Calculated properties

formula & symmetry & theory & permittivity at 633 nm (ε1) & permittivity at 633 nm (ε2) \\
\hline
Nb₂W₃Mo₄ & P3̄m1 & r2SCAN & -2.1 & 27 \\
Y₄Au₃Si & Pmm2 & r2SCAN & -4.5 & 13 \\
Ag₆Zn₅Ga & Cmmm & r2SCAN & -12 & 14 \\
NiRhSi₂ & P4mm & r2SCAN & 11 & 21 \\
Ca₂Pd₃Ge₂ & C2/m & r2SCAN & -3.8 & 13 \\
MgZr₂In & I4/mmm & r2SCAN & 2.2 & 17 \\
Ca₂RhIn₆ & P3̄m1 & r2SCAN & -9.4 & 14 \\
Y₄Rh₂Ir & R3̄m & r2SCAN & -6.0 & 16 \\
La2Au2Zn3 & C2/m & r2SCAN & -10 & 15 \\
Sr₂SnBiN & P4/mmm & r2SCAN+rVV10 & -5.7 & 14 \\
CaIrB & P6̄m2 & r2SCAN & 7.7 & 5.9 \\
Ca₂Ag₅Zn₅ & Pmmm & r2SCAN & -15 & 8.5 \\